Simulation summary

Calculations on aqueous Si–N hydrolysis of the SiF3-NH2 cluster model of SiN_x with water as the attacking species (associative pathway in pure water, 3 extra explicit H2O) with ωB97M-V/SMD//B3LYP-D4 (remark: this method missed its lab check; no saddle was found, so a constrained structure stands in for it) yield an electronic energy of the first transition state (Si-O bond formation) relative to the separated reactants of -18.3 kJ/mol.